Simulation summary

## aqueous reaction in which the HO2⁻ anion oxidizes the germanium–silicon bond of the SiGe model cluster Ge(SiH3)(OH)2-SiH3, explicit solvation by 6 extra waters, 1 molar etchant, oxidation in more than one elementary step
ωB97M-V/SMD//B3LYP-D4 results
remark: this method missed its lab check
electronic energy of the reactant complex relative to the separated reactants: -56.0 kJ/mol
electronic energy of the first transition state relative to the separated reactants (Si-O forms): -49.7 kJ/mol
electronic energy of the intermediate relative to the separated reactants (with the bond whole): -60.4 kJ/mol
electronic energy of the second transition state relative to the separated reactants (Ge-O forms, Ge-Si breaks, O-O breaks and H transfer): -47.7 kJ/mol
electronic energy of the product complex relative to the separated reactants: -522.9 kJ/mol

## gas-phase dissociation SnH2(vinyl)⁻ → SnH2 + C2H3⁻
ωB97M-V//ωB97X-D3(BJ) results
remark: not checked against measurements
dissociation energy at 0 K: 3.23 eV

## COS adsorbed on Si(100)-(2×1), with one H on each dimer atom, coverage 0.85 per nm², reacted: its S on 1 Si, its C on 1 Si, inserted into a surface bond, and in the surface 1 Si-Si bond opened
r2SCAN+rVV10 results
remark: not checked against measurements; other products may be lower
reactive adsorption energy from the gas (negative if exothermic): -0.33 eV

## reaction Ni(iPr-amd)2* → Ni(CH3CH(CH2)NC(CH3)NCH(CH3)CH3)(iPr-amd)* + H* on Al/Ni-terminated NiAl(110) precovered with 2.4 CH3 per nm², 1.64 nm² cell, iPr-amd: N,N'-diisopropylacetamidinate
harmonic transition-state theory on optB88-vdW//rev-vdW-DF2 results
remark: the same calculation in rev-vdW-DF2 missed its lab check on clean surfaces' barriers; any barrier to entering the layer is left out; may be too fast, as any rise to the separated fragments isn't counted
log10 of the reaction probability per collision from the gas (300 °C, if the layer doesn't block it): -2.6